Simulation summary

Compound	Case	Functional	Remark	Log10 of the forward rate constant in s⁻¹ (200 °C, per site at unit coverages)	Log10 of the forward rate constant in s⁻¹ (300 °C, per site at unit coverages)	Log10 of the forward rate constant in s⁻¹ (400 °C, per site at unit coverages)
the reaction Ru(CH2CHCH2)2(cod)* + O* → Ru(CH2CHCH2)(CH2CCH2)(cod)* + OH* on Ru(0001) precovered with 7.5 O per nm²	1.59 nm² cell, cod: 1,5-cyclooctadiene	harmonic transition-state theory on optB88-vdW//rev-vdW-DF2	the same calculation in rev-vdW-DF2 missed its lab check on clean surfaces' barriers; may be too fast, as any rise to the separated fragments isn't counted	-3.1	-0.3	1.6
reaction MoO2(acac)2* + O* → MoO2(CH3C(O)CC(CH3)O)(acac)* + OH* on Mo(110) precovered with 9.1 O per nm²	1.75 nm² cell, acac: acetylacetonate	harmonic transition-state theory on RPBE//rev-vdW-DF2	may be too fast, as any rise to the separated fragments isn't counted	-4.7	-1.6	0.6